According to r²SCAN+rVV10, one N2 molecule in Si$_{4}$O$_{5}$N$_{2}$ (amorphous) (at one cell's bottleneck, in a ring of 6 Si, 1 N and 5 O atoms, centred 1.98 Å from the nearest atom of the undisturbed glass, closest contact N to O 2.49 Å, at the transition state) (remark: a learned potential made the glass) has a net molecular charge (Bader) of -0.05 e, an intramolecular bond length of 1.114 Å, a Δr$_{max}$ of the host atoms of 0.52 Å and a strain energy of the glass network of 0.65 eV.